DFT results

Crystal; Space group; Method; Remark; Result
WHfSrO₆; P3̄1c, no. 163; r2SCAN; -; "density of states effective mass for electrons 2.1 m_e; effective density of states for electrons at T = 300 K 7.9e+19 per cm³; spacing of the two lowest CBs 0.03 eV; effective hole mass 3.5 m_e; hole density-of-states effective mass 6.9 m_e; Nv at 300 K 4.6e+20 per cm³"
TbPr₂Cs₃Te₆; C2/m, no. 12; r²SCAN+rVV10; 4f levels left out; "E_above_hull 3 meV atom⁻¹; mass density 5.44 g/cc; formation energy per atom including spin-orbit coupling -1.666 eV/atom"
MgZr5Rh6; Immm; r2SCAN; -; mean atomic volume 17.3 Å³ per atom
ordered BaSn₁.₅Ge₀.₅; Pmm2, no. 25; r2SCAN; -; ρλ along the worst axis 35.9 ×10⁻¹⁶ Ω m²
SrRhAl2; Cmcm; r2SCAN; -; "N_4d(EF) of Sr in states/(eV·Sr atom) 0.40; N_4d(EF) of Rh in states/(eV·Rh atom) 0.41; N_3p(EF) of Al in states/(eV·Al atom) 0.45"
HfZrCu6; R-3; r2SCAN; -; average interband dielectric loss factor ε″ over the 800–2500 nm band 22
Ga₂SrGe; Pnma, no. 62; r2SCAN; -; "spectral extent of optical hyperbolicity 0.00 eV; average interband dielectric loss factor ε″ over the 800–2500 nm band 34"
ZrLi₂P₂; P3̄m1, no. 164; r2SCAN; -; "average Li Bader charge 0.86 e; average Zr Bader charge 1.93 e; average P Bader charge -1.82 e"